First-principles data

- Ba2CaB2O6 [R-3m]: HSE06, on the structure from r²SCAN HSE06 electronic dielectric constant 3.12
- HgNH2Cl [Pmma]: vdW-DF3-opt2 ρ_calc 5.55 g/cm³, decomposition energy ΔE_d (compound minus competing phases) 130 meV atom⁻¹; vs experiment: HgNH2Cl (phase not stated): density 5.38 g/cm³ (298 K)
- CaS2C2N2 [P-42_1m]: r²SCAN formation enthalpy -0.43 eV per atom
- BiS2 [C2/m]: r²SCAN+rVV10 magnetization M 0.00 μ_B/atom
- RbH2I2Br [Imm2]: r²SCAN+rVV10 calculated bandgap 4.92 eV
- CuLi3S2 [P-4m2], temperature: 300, doping: 19: r²SCAN's bands with HSE06's correction to the gap (without spin-orbit coupling) calculated energy gap E_g of the underlying band structure (overlap taken as negative) 3.37 eV
- SnCo3MnV [C2/m]: r²SCAN magnetization M 1.17 μ_B/atom
- ZnGe2As2S2 [P-3m1]: r²SCAN+rVV10 mean atomic volume 21.8 Å3/atom